Q: What does DFT-r2SCAN give for tetragonal NiRh2Zn [I-4m2, #119]?
A: The PDOS(EF) of nickel 3d orbitals per eV per atom of Ni is 0.95, the PDOS(EF) of rhodium 4d orbitals per eV per atom of Rh is 1.11 and the PDOS(EF) of zinc 3d orbitals per eV per atom of Zn is 0.015.

Task: estimate the DFT-r2SCAN result for monoclinic Sr3NiIn3 [C2/m, #12].
Answer: PDOS(EF) of strontium 4d orbitals per eV per atom of Sr 0.43, PDOS(EF) of nickel 3d orbitals per eV per atom of Ni 0.53, PDOS(EF) of indium 5s orbitals per eV per atom of In 0.035 and PDOS(EF) of indium 5p orbitals per eV per atom of In 0.61

Q: What does DFT-r2SCAN give for orthorhombic MgIrIn4 [Pmma, #51]?
A: The PDOS(EF) of iridium 5d orbitals per eV per atom of Ir is 0.35, the PDOS(EF) of indium 5s orbitals per eV per atom of In is 0.050 and the PDOS(EF) of indium 5p orbitals per eV per atom of In is 0.22.

Task: estimate the DFT-r2SCAN result for orthorhombic CuAu3Ga2 [Pmmn, #59].
Answer: PDOS(EF) of copper 3d orbitals per eV per atom of Cu 0.16, PDOS(EF) of gold 5d orbitals per eV per atom of Au 0.080, PDOS(EF) of gallium 4s orbitals per eV per atom of Ga 0.12 and PDOS(EF) of gallium 4p orbitals per eV per atom of Ga 0.36